Compound & Space group & Method & Remark & ΔH$_{f}$ [eV atom⁻¹] \\
\hline
LaY2Ga & Pmm2 & MS-PBEl & doubtful: it includes the strain energy of another functional's geometry & -0.20 \\
Si$_{2}$CGe & P$\bar{4}$m2 & HSE & doubtful: it includes the strain energy of another functional's geometry & 0.27 \\
Ti$_{2}$TaMoC$_{4}$ & P2/m & RPA@r2SCAN & doubtful: it includes the strain energy of another functional's geometry & -0.68 \\
FeRu3Cu2Al6 & I4mm & PET-OMat-S (machine-learned potential) & - & -0.50 \\
ZnPt2In & Pmm2 & SCAN & doubtful: it includes the strain energy of another functional's geometry & -0.48 \\
ordered CuInTe$_{0.5}$S$_{1.5}$ & C2 & PET-OMAD-S (machine-learned potential) & - & -0.41 \\
GaTaO4 & F-43m & RPA@r2SCAN & doubtful: it includes the strain energy of another functional's geometry & -2.47 \\
ordered Ta$_{2}$CSeTe$_{0.5}$S$_{0.5}$ & Cm & BEEF-vdW & - & -0.76 \\